Compound, Case, Functional, Remark, log10 of the rate constant from the adsorbed state in s⁻¹ at 250 °C
amorphous SiO2 with 4.1 OH per nm², "reaction O-H* + Mo(NtBu)2(NMe2)2 → O-Mo(NtBu)2(NMe2)* + HNMe2 (Mo(NtBu)2(NMe2)2 = bis(tert-butylimido)bis(dimethylamido)molybdenum) at a full inhibitor layer of trimethoxy(propyl)silane (bound by Si(nPr)(OMe)3 + H* → SiC5H13O2* + CH4O; 2.8 per nm²), 1.45 nm² cell, gas at 10 Pa", transition-state theory on ωB97M-V//r2SCAN+rVV10, "not checked against measurements; from a constrained structure, not a true saddle; one patch of a glass that a learned potential made; the slab has a lower form; with estimated vibrations", -36.9